Calculated properties

Calculations on ZrCuSi in I4/mmm, No. 139 with r2SCAN yield a volume per atom of 16 Å³/atom.

With r2SCAN+rVV10, we obtain for GaAl2AsSe3 in Cm, No. 8 a volume per atom of 24 Å³/atom.